Calculated properties

compound, space group, functional, result
AuGa₃Ge₂Mg₃, "P6̄2m, No. 189", r2SCAN, "number of electrons in occupied 5d states per Au atom 9.5; gold 5d band centre (filled states only, Fermi level at zero) -6.00 eV; number of electrons in occupied 4s states per Ga atom 1.3; gallium 4s band centre (filled states only, Fermi level at zero) -6.80 eV; number of electrons in occupied 4p states per Ga atom 2.5; gallium 4p band centre (filled states only, Fermi level at zero) -4.34 eV"
wolframite-type MgWO4, P2/c, r2SCAN, number of electrons in occupied 5d states per W atom 3.0; DOS-weighted average of E − E_VBM over occupied W 5d states -4.08 eV; number of electrons in occupied 2p states per O atom 5.0; DOS-weighted average of E − E_VBM over occupied O 2p states -2.34 eV
LaPt, "Cmcm, No. 63", r2SCAN, "number of electrons in occupied 5d states per La atom 2.1; lanthanum 5d band centre (filled states only, Fermi level at zero) -2.74 eV; number of electrons in occupied 4f states per La atom 0.2; lanthanum 4f band centre (filled states only, Fermi level at zero) -2.53 eV; number of electrons in occupied 5d states per Pt atom 8.9; platinum 5d band centre (filled states only, Fermi level at zero) -3.38 eV"
Mo₅W, "Cmmm, No. 65", r2SCAN, "number of electrons in occupied 5d states per W atom 4.8; tungsten 5d band centre (filled states only, Fermi level at zero) -3.10 eV; number of electrons in occupied 4d states per Mo atom 5.2; molybdenum 4d band centre (filled states only, Fermi level at zero) -3.01 eV"
SbSe₃Sn₂Y₆, "C2/m, No. 12", r2SCAN+rVV10, "number of electrons in occupied 4d states per Y atom 2.0; yttrium 4d band centre (filled states only, Fermi level at zero) -2.98 eV; number of electrons in occupied 5s states per Sn atom 1.3; tin 5s band centre (filled states only, Fermi level at zero) -7.37 eV; number of electrons in occupied 5p states per Sn atom 3.2; tin 5p band centre (filled states only, Fermi level at zero) -1.72 eV"
KSTl, "P2₁/m, No. 11", r2SCAN+rVV10, number of electrons in occupied 3p states per K atom 6.0; DOS-weighted average of E − E_VBM over occupied K 3p states -13.89 eV; number of electrons in occupied 6s states per Tl atom 1.7; DOS-weighted average of E − E_VBM over occupied Tl 6s states -4.78 eV; number of electrons in occupied 6p states per Tl atom 1.2; number of electrons in occupied 3p states per S atom 4.9
As₃Co₂NaO₁₀, "P1̄, No. 2", r2SCAN+U, number of electrons in occupied 2p states per O atom 5.0; DOS-weighted average of E − E_VBM over occupied O 2p states -3.50 eV
B₆Nb₃Ta₂, "Cmmm, No. 65", r2SCAN, "number of electrons in occupied 5d states per Ta atom 3.9; tantalum 5d band centre (filled states only, Fermi level at zero) -3.57 eV; number of electrons in occupied 4d states per Nb atom 4.1; niobium 4d band centre (filled states only, Fermi level at zero) -3.64 eV; number of electrons in occupied 2p states per B atom 2.5; boron 2p band centre (filled states only, Fermi level at zero) -5.16 eV"
Au₂GeSr, "Cmcm, No. 63", r2SCAN, "number of electrons in occupied 5d states per Au atom 9.7; gold 5d band centre (filled states only, Fermi level at zero) -4.69 eV; number of electrons in occupied 4s states per Ge atom 1.7; germanium 4s band centre (filled states only, Fermi level at zero) -8.48 eV; number of electrons in occupied 4p states per Ge atom 3.3; germanium 4p band centre (filled states only, Fermi level at zero) -3.19 eV"
I₄LiO₁₂Sc, "P1̄, No. 2", r2SCAN+rVV10, number of electrons in occupied 3d states per Sc atom 1.2; DOS-weighted average of E − E_VBM over occupied Sc 3d states -3.22 eV; number of electrons in occupied 5p states per I atom 2.2; DOS-weighted average of E − E_VBM over occupied I 5p states -5.08 eV; number of electrons in occupied 2p states per O atom 4.9; DOS-weighted average of E − E_VBM over occupied O 2p states -2.34 eV
La4Cu3Al, Pmm2, r2SCAN, "number of electrons in occupied 3p states per Al atom 2.1; aluminum 3p band centre (filled states only, Fermi level at zero) -1.60 eV"
C₁₅H₁₅Br₂Cu₂N₃O₃, "P1̄, No. 2", r2SCAN+rVV10, number of electrons in occupied 2p states per N atom 3.5; DOS-weighted average of E − E_VBM over occupied N 2p states -5.58 eV; number of electrons in occupied 1s states per H atom 0.6; DOS-weighted average of E − E_VBM over occupied H 1s states -6.65 eV; number of electrons in occupied 3d states per Cu atom 9.7; DOS-weighted average of E − E_VBM over occupied Cu 3d states -1.05 eV
Zr2ON2, P1, r2SCAN, number of electrons in occupied 4d states per Zr atom 1.9; DOS-weighted average of E − E_VBM over occupied Zr 4d states -3.07 eV; number of electrons in occupied 2p states per O atom 4.9; DOS-weighted average of E − E_VBM over occupied O 2p states -3.81 eV; number of electrons in occupied 2p states per N atom 4.2; DOS-weighted average of E − E_VBM over occupied N 2p states -1.98 eV
Y3AgGa3Ge2, P-62m, r2SCAN, "number of electrons in occupied 4p states per Ga atom 2.2; gallium 4p band centre (filled states only, Fermi level at zero) -3.44 eV; number of electrons in occupied 4s states per Ge atom 1.3; germanium 4s band centre (filled states only, Fermi level at zero) -8.98 eV; number of electrons in occupied 4p states per Ge atom 2.9; germanium 4p band centre (filled states only, Fermi level at zero) -3.06 eV"
K₄La₃S₈U, "R3̄m, No. 166", r2SCAN+rVV10, number of electrons in occupied 3p states per K atom 6.0; DOS-weighted average of E − E_VBM over occupied K 3p states -14.87 eV; number of electrons in occupied 5d states per La atom 1.7; number of electrons in occupied 4f states per La atom 0.2; DOS-weighted average of E − E_VBM over occupied La 4f states -2.98 eV; number of electrons in occupied 6d states per U atom 1.9
Bi₅La₄Y, "I4/m, No. 87", r2SCAN+rVV10, "number of electrons in occupied 5d states per La atom 1.9; number of electrons in occupied 4f states per La atom 0.2; lanthanum 4f band centre (filled states only, Fermi level at zero) -1.20 eV; number of electrons in occupied 4d states per Y atom 1.8; number of electrons in occupied 6s states per Bi atom 1.6; bismuth 6s band centre (filled states only, Fermi level at zero) -10.32 eV"
Ga₁₆Ni₇Ti₆, "Fm3̄m, No. 225", r2SCAN, "number of electrons in occupied 3d states per Ti atom 3.0; titanium 3d band centre (filled states only, Fermi level at zero) -1.81 eV; number of electrons in occupied 3d states per Ni atom 8.9; nickel 3d band centre (filled states only, Fermi level at zero) -2.51 eV; number of electrons in occupied 4s states per Ga atom 1.1; gallium 4s band centre (filled states only, Fermi level at zero) -7.45 eV"
Au₃Ca₂Mg₅, "Cmc2₁, No. 36", r2SCAN, "number of electrons in occupied 5d states per Au atom 9.8; gold 5d band centre (filled states only, Fermi level at zero) -5.07 eV"
N₂Te₃Y₄, "Pnna, No. 52", r2SCAN+rVV10, number of electrons in occupied 4d states per Y atom 1.6; DOS-weighted average of E − E_VBM over occupied Y 4d states -2.39 eV; number of electrons in occupied 2p states per N atom 4.1; DOS-weighted average of E − E_VBM over occupied N 2p states -2.18 eV; number of electrons in occupied 5s states per Te atom 1.7; DOS-weighted average of E − E_VBM over occupied Te 5s states -10.44 eV
C₂₀H₂₆MnN₄O₁₂S₂, "P1̄, No. 2", r2SCAN+rVV10, number of electrons in occupied 2p states per N atom 3.2; DOS-weighted average of E − E_VBM over occupied N 2p states -6.21 eV; number of electrons in occupied 1s states per H atom 0.5; DOS-weighted average of E − E_VBM over occupied H 1s states -7.56 eV; number of electrons in occupied 3d states per Mn atom 5.2; DOS-weighted average of E − E_VBM over occupied Mn 3d states -1.67 eV
LaMg₂Sn₂, "I4/mmm, No. 139", r2SCAN, "number of electrons in occupied 5p states per Sn atom 3.6; tin 5p band centre (filled states only, Fermi level at zero) -2.53 eV"
InTiMoO6, P42nm, r2SCAN+U, number of electrons in occupied 5s states per In atom 0.5; DOS-weighted average of E − E_VBM over occupied In 5s states -5.73 eV; number of electrons in occupied 5p states per In atom 0.6; DOS-weighted average of E − E_VBM over occupied In 5p states -4.33 eV; number of electrons in occupied 3d states per Ti atom 1.8; DOS-weighted average of E − E_VBM over occupied Ti 3d states -3.86 eV
Co₂Ni₁₅Sc₂, "R3̄m, No. 166", r2SCAN, "number of electrons in occupied 3d states per Sc atom 1.8; scandium 3d band centre (filled states only, Fermi level at zero) -2.53 eV; number of electrons in occupied 3d states per Co atom 7.7; cobalt 3d band centre (filled states only, Fermi level at zero) -2.77 eV; number of electrons in occupied 3d states per Ni atom 8.8; nickel 3d band centre (filled states only, Fermi level at zero) -2.25 eV"
Mg2GaCr3S8, R-3m, r2SCAN, number of electrons in occupied 4s states per Ga atom 1.0; DOS-weighted average of E − E_VBM over occupied Ga 4s states -6.94 eV; number of electrons in occupied 4p states per Ga atom 1.7; number of electrons in occupied 3d states per Cr atom 4.6; DOS-weighted average of E − E_VBM over occupied Cr 3d states -1.68 eV; number of electrons in occupied 3p states per S atom 4.9
La₄Te₅Y, "I4/m, No. 87", r2SCAN+rVV10, "number of electrons in occupied 5d states per La atom 2.2; number of electrons in occupied 4f states per La atom 0.2; lanthanum 4f band centre (filled states only, Fermi level at zero) -1.93 eV; number of electrons in occupied 4d states per Y atom 2.1; number of electrons in occupied 5s states per Te atom 1.6; tellurium 5s band centre (filled states only, Fermi level at zero) -12.38 eV"
BiPt₂Te₃, "P3̄m1, No. 164", r2SCAN+rVV10, "number of electrons in occupied 5s states per Te atom 1.9; tellurium 5s band centre (filled states only, Fermi level at zero) -11.99 eV; number of electrons in occupied 5p states per Te atom 4.1; tellurium 5p band centre (filled states only, Fermi level at zero) -3.85 eV"
CsRbGa2As2O7, Imm2, r2SCAN, number of electrons in occupied 4p states per Ga atom 0.8; DOS-weighted average of E − E_VBM over occupied Ga 4p states -3.85 eV; number of electrons in occupied 4s states per As atom 1.3; DOS-weighted average of E − E_VBM over occupied As 4s states -6.89 eV; number of electrons in occupied 4p states per As atom 1.8; DOS-weighted average of E − E_VBM over occupied As 4p states -3.54 eV
Ba₄Ir₂O₁₀Zn, "Cmc2₁, No. 36", r2SCAN, number of electrons in occupied 5p states per Ba atom 5.9; DOS-weighted average of E − E_VBM over occupied Ba 5p states -11.93 eV; number of electrons in occupied 3d states per Zn atom 9.9; DOS-weighted average of E − E_VBM over occupied Zn 3d states -5.52 eV; number of electrons in occupied 5d states per Ir atom 6.4; DOS-weighted average of E − E_VBM over occupied Ir 5d states -4.61 eV
CsAgPbF6, P312, r2SCAN, number of electrons in occupied 6p states per Pb atom 0.7; DOS-weighted average of E − E_VBM over occupied Pb 6p states -4.84 eV; number of electrons in occupied 2p states per F atom 5.6; DOS-weighted average of E − E_VBM over occupied F 2p states -3.54 eV
CuEuFS, "P4/nmm, No. 129", r2SCAN, number of electrons in occupied 3p states per S atom 4.8; DOS-weighted average of E − E_VBM over occupied S 3p states -5.37 eV; number of electrons in occupied 2p states per F atom 5.5; DOS-weighted average of E − E_VBM over occupied F 2p states -7.51 eV
Ga₂La₅Sn₂, "Cmce, No. 64", r2SCAN, "number of electrons in occupied 5d states per La atom 2.0; lanthanum 5d band centre (filled states only, Fermi level at zero) -1.40 eV; number of electrons in occupied 4f states per La atom 0.1; lanthanum 4f band centre (filled states only, Fermi level at zero) -0.76 eV; number of electrons in occupied 4s states per Ga atom 1.2; gallium 4s band centre (filled states only, Fermi level at zero) -5.57 eV"
CoFe₆Si, "P4/mmm, No. 123", r2SCAN, "number of electrons in occupied 3d states per Fe atom 6.8; iron 3d band centre (filled states only, Fermi level at zero) -2.65 eV; number of electrons in occupied 3d states per Co atom 7.7; cobalt 3d band centre (filled states only, Fermi level at zero) -2.88 eV; number of electrons in occupied 3p states per Si atom 3.3; silicon 3p band centre (filled states only, Fermi level at zero) -4.64 eV"